DFT results

NbWO4 (Cmmm, No. 65), [100] axis strained uniaxially by -2.4% by PBE => E_strain 11.96 meV/atom, longitudinal stress in uniaxial tension (+) or compression (−) -13.60 GPa
ZrTi2CoSi4 (Pm, No. 6) by PBEsol => average nearest-neighbor distance at the 6-coordinate Co site 2.331 Å
TiIr3O8 (C2/m) by PBEsol => shortest Ir–neighbor distance in the first coordination shell 1.951 Å, largest Ir–ligand distance in the first coordination shell 2.011 Å
CuSbSe2 (R3m, No. 160) by SCAN => computed VBM–CBM gap 0.00 eV [experimental value: CuSbSe2 (phase not stated): band gap = 1.1 eV (approximate)]
pyrochlore Y2Mn2O7 by PBE+U => formation energy -2.90 eV/atom
alpha-CsPbI3 (Pm-3m, No. 221) by PBE => directionally averaged hole effective mass (harmonic mean) 0.151 m₀
Ta (Fm-3m) by PBEsol => electronic density of states near the Fermi level (within about 0.2 eV) 1.192 states/eV per atom, mean Fermi velocity ⟨vF⟩ 5.756 10⁵ m/s
Mn3FeNi12 (P4/mmm) by RPBE => net magnetic moment μ 1.19 μ_B/atom
Sr2ZrRuO6 (I4/m, No. 87), uniaxial ε_[001] = +2%, ε⊥ = 0 by PBE => mean nearest-neighbour distance 2.153 Å, shortest Sr–neighbor distance in the first coordination shell 2.677 Å, largest Sr–ligand distance in the first coordination shell 3.142 Å
BaNi2B2O7 (Cmcm, No. 63) by PBE+U => maximum atom-resolved spin moment 2.060 μB
GeBi2Sb2Te7 (P3m1, No. 156), under biaxial strain of +1.5% in the (0001) plane, other dimensions fixed by LDA => computed lowest direct bandgap 0.224 eV
ThAu2 (P6/mmm) by r2SCAN (remark: without LO-TO splitting) => ω_max(Γ) 145 cm⁻¹